Computed values

an InRh₂Y₂(1 1 2) slab [Immm] was studied in r2SCAN, where its surface energy equals 1.17 J/m². Within r2SCAN, a cubic antiperovskite CuNi₃N(1 1 1) slab is found to have a surface energy of 1.94 J/m². Within r2SCAN, a Bi₂Ba₃O₈(112̄3) slab [R3̄m] is found to have a surface energy of 0.51 J/m². Within r2SCAN, a Mn₅V₃Ti₄(1 1 3) slab [Amm2] is found to have a surface energy of 2.35 J/m².